## monoclinic hafnium(IV) oxide, carbon replacing oxygen paired with an oxygen vacancy, on O bonded to 3 Hf at 2.08 Å on average and O bonded to 3 Hf at 2.08 Å on average, magnetization 1 μB per cell at charge +3 and 0 μB per cell at charge +2, not the lowest-energy form at charge +2
DD-r2SCAN + one-dimensional multiphonon theory with HSE06 coupling results
remark: it has rearranged away from the named sites; one charge is never the lowest (negative U); other routes probably dominate; depends on where the coupling is taken; such values missed their lab check badly, and real capture can be far faster
direct multiphonon electron capture cross-section at 300 K, charge state +3: 2.8e-24 cm²

## amorphous SiO₂ with 4.1 nm⁻² Si-CH₃, one impact of a neutral 50 eV Ar atom, 0° incidence, line of flight 0.98 Å from a H atom sitting 1.2 Å above the top and 1.54 Å from another H atom sitting 1.4 Å above the top, T_slab = 0 K, depths below the topmost host atom (negative above)
r2SCAN molecular dynamics results
remark: the total energy wasn't well conserved; one trajectory, not a mean; a learned potential made the glass
PE gain (t = 27.8 fs): 10.77 eV
PE gain (t = 33 fs): 10.43 eV
PE gain (t = 60.3 fs): 18.92 eV
PE gain (t = 103.3 fs): 23.95 eV
PE gain (t = 187.6 fs): 21.20 eV
PE gain (t = 269.8 fs): 16.50 eV